| formula | symmetry | case | theory | remark | result |
|---|---|---|---|---|---|
| regular near-interface Si-Si bond in SiO$_{2}$/Si(001) after Cl addition (model 2) | - | at a depth of 1.9 Å in the Si from interface 1 | HSE | one site in one model; a metastable level; the defect moves or rebonds away from this site; includes a wider rearrangement of the stack; a lower state of another sort isn't counted; this method missed its lab check | ε(+1/0) − E$_{VBM}$, Si 0.85 eV |
| electron-impact dissociative attachment of CFClBr gas forming CFBr and Cl⁻ | - | - | r2SCAN-D4//ωB97X-D3(BJ) | not checked against measurements | thermochemical threshold E$_{th}$(0 K) -0.74 eV |
| clean (0001) surface of ruthenium | - | reaction SiMe3(NHSiMe3) → Si2C5H16N* + CH3* (SiMe3(NHSiMe3) = hexamethyldisilazane), lateral cell area 1.01 nm², under 10 Pa of gas | transition-state theory on optB88-vdW//r2SCAN+rVV10 | r2SCAN+rVV10 missed its lab check on sticking probabilities; with estimated vibrations | log10 of the net turnover frequency in s⁻¹ at 150 °C, neglecting competing reactions -0.8; log10 of the net turnover frequency in s⁻¹ at 250 °C, neglecting competing reactions -1.2; log10 of the net turnover frequency in s⁻¹ at 350 °C, neglecting competing reactions -1.5; log10 of the net turnover frequency in s⁻¹ at 450 °C, neglecting competing reactions -1.7 |
| gaseous TaBr5 | - | - | PBE0-D3(BJ) | - | dipole moment 0.00 D; E$_{HOMO}$ -8.23 eV; calculated HOMO-LUMO energy gap 4.51 eV; zero-point vibrational energy (ZPVE) 11.2 kJ/mol; S°_298 447 J/(mol K); wavenumber of the strongest IR-active mode in the harmonic approximation 255 cm⁻¹ |
| bare rutile TiO2(110) | - | ordered monolayer of the phosphonic acid C12H27O3P (R-PO(OH)2 → RPO3H* + H*, R = dodecyl, H* on a surface anion), coverage 5.23 molecules nm⁻², 2 per surface cell | BEEF-vdW on rev-vdW-DF2 geometries | not checked against measurements; sensitive to the slab's thickness; not every molecule is bonded to the surface; protons moved, so the layer isn't quite the equation's product | ΔE$_{rxn}$ per molecule (vs uncoated surface + gas, negative if favourable) -1.95 eV |
| two-atom system of uncharged Zr and La in free space | - | zero of energy at infinitely separated atoms, lowest electronic state obtained | scalar-relativistic PBE0 | not checked against measurements | interaction energy at a separation of 2.4 Å -2.788 eV |
| the reaction CH2N* → CH2* + N* on Al-terminated Al3Ti(110) | - | - | optB88-vdW//rev-vdW-DF2 | not checked against measurements | reaction energy with each species adsorbed separately -0.37 eV |
| Si–Ge bond-breaking step in the wet etching of SiGe (modeled by the Si(GeH$_{3}$)(OH)$_{2}$-GeH$_{3}$ cluster) by aqueous HF with HCl | - | reactants plus 3 explicit H2O, preformed etchant complex conc. 1 M, associative mechanism | LC-ωPBE-D3(BJ)/SMD//B3LYP-D4 | this method missed its lab check; in ωB97M-V/SMD it lies below a neighboring minimum, so is no barrier from that side | G$_{rel}$ of the 3rd TS (2 H transfers, T = 25 °C, separated reactants as reference) 74.3 kJ/mol |
| CH$_{2}$CHCH$_{2}$* dissociation to CH$_{2}$CCH$_{2}$* + H* on Ni-terminated δ-Ni$_{2}$Si(100) (cell axes ordered b < a < c) | - | - | rev-vdW-DF2 | this method missed its lab check | forward barrier E$_{a}$,fwd, referenced to the adsorbed reactant 1.20 eV |
| BaAu$_{5}$ | P6/mmm | relaxed using the r2SCAN functional | r2SCAN+SOC + Boltzmann transport with a constant relaxation time | the same calculation in r2SCAN missed its lab check on Hall coefficients for a constant mean free path; a component's sign depends on the scattering that is assumed; so anisotropic that a polycrystal's value can lie far from the mean | ordinary R$_{H}$ at 295 K (H ∥ a, low-field limit, negative if electron-like) -0.546 ×10⁻¹⁰ m³/C; initial slope dρ_H/dB of the ordinary Hall resistivity at 295 K for B ∥ c (negative if electron-like) -3.45 ×10⁻¹⁰ m³/C; orientationally averaged weak-field ordinary Hall coefficient at 295 K -1.51 ×10⁻¹⁰ m³/C |
| reaction Ru(CO)4* → Ru(CO)3* + CO* on Al-terminated RuAl(100) precovered with 3.7 C2H5 per nm² | - | simulation cell of 1.07 nm² in the surface plane | RPBE//rev-vdW-DF2 | it may split as it lands; the layer rearranges into a higher form than its reference, and a lower one may exist | forward barrier E$_{a}$,fwd, referenced to the adsorbed reactant 0.11 eV |
| a-In–Ga–Zn–O with cation ratio In:Ga:Zn = 2:1:2 | - | In atom (bonded to 5 O; 3.92 Å from the defect) at interstitial H (charge -1; as H on metal; nearest metals Ga at 1.7 Å, In at 1.9 Å, In at 3.0 Å, Ga at 3.0 Å and In at 3.2 Å) | r²SCAN | not checked against measurements; a learned potential made the glass; usually not the lowest form at this charge; without the cell's charged background, about 0.2 eV higher per unit of positive charge; with the core hole its sign may differ | In 1s binding energy shift in the initial-state approximation, relative to the In mean in the pristine film 0.02 eV; In 1s binding energy shift without final-state effects, relative to the same atom in the absence of the defect -0.04 eV |
| *CCCH(O)O → *CCCHO + *O over Mo(321) | - | - | harmonic transition-state theory on RPBE//rev-vdW-DF2 | - | lg(k$_{fwd}$/s⁻¹) at 200 °C 12.6; lg(k$_{fwd}$/s⁻¹) at 300 °C 12.7; lg(k$_{fwd}$/s⁻¹) at 400 °C 12.8; log10(k$_{rev}$/s⁻¹) at 300 °C, per site at unit coverages -2.2 |
| Sc-substituted wurtzite AlN (33.3% of all cation sites) with substitution limited to every second c-plane cation layer | - | no applied stress, Al$_{32}$Sc$_{16}$N$_{48}$ supercell, polarity inversion in 48 f.u. via the lowest-energy unconstrained route found | r²SCAN | not checked against measurements | ferroelectric switching barrier 68.8 meV per formula unit |
| I-covered Cu(111) at a coverage of 4.6 I atoms/nm², starting from the clean surface | - | removal of one surface atom as CuI2(g), lateral cell area of 0.66 nm² | RPBE//r2SCAN+rVV10 | not checked against measurements; an upper bound | lowest-energy removal cost among the sites examined, any ligands taken off the surface 2.99 eV |
| one Co atom on free-standing pristine monolayer 1T-TiS2 | - | - | r2SCAN+rVV10 | not checked against measurements | permeation barrier across the sheet, referenced to the landing site 2.03 eV |